Q: What does MS-B86bl give for MgIrZn (space group #107)?
A: The DOS within ~0.2 eV of E_F is 0.253 states/eV per atom and the mean Fermi speed is 7.536 10⁵ m/s.

Q: What does r2SCAN meta-GGA give for K3Sb2 (space group #15)?
A: The DOS within ~0.2 eV of E_F is 0.782 states/eV per atom.